Calculated properties

Formula & Case & Theory & Remark & Initial-state O 1s core-level shift (CLS) from the mean O binding energy in the defect-free film [eV] & Initial-state ΔBE(O 1s) vs. the same atom without the defect [eV] \\
\hline
amorphous InGaZnO4 & O atom (bonded to 2 In and 2 Zn; 2.72 Å from the defect) at an O vacancy holding one H (charge +1; as H on metal; the missing O was bonded to 3 In and 1 Zn; nearest metals Zn at 1.9 Å, In at 2.0 Å, In at 2.4 Å, In at 2.4 Å and Ga at 3.5 Å) & r2SCAN & not checked against measurements; a learned potential made the glass; without the cell's charged background, about 0.2 eV higher per unit of positive charge; with the core hole its sign may differ & 0.76 & 0.46 \\